Calculated properties

SCAN0 predicts that Zn<sub>4</sub>Cd<sub>2</sub>SeTe<sub>5</sub> (P3m1) has a calculated widest gap near the Fermi level of 2.057 eV and a calculated gap between filled and empty levels of 2.057 eV.
HSE06 hybrid DFT predicts that V<sub>In</sub><sup>×</sup> (4-fold site) in SnIn<sub>4</sub>O<sub>8</sub> (C2/m) (26-atom cell) (remark: doubtful) has a calculated widest gap near the Fermi level of 1.867 eV.
DFT-LDA predicts that BiTl<sub>2</sub>NaI<sub>6</sub> (R3) has a calculated widest gap near the Fermi level of 2.121 eV and a calculated gap between filled and empty levels of 2.121 eV.
HSE06 hybrid DFT predicts that AlNbO4 (P2) has a calculated widest gap near the Fermi level of 4.759 eV and a calculated gap between filled and empty levels of 4.759 eV.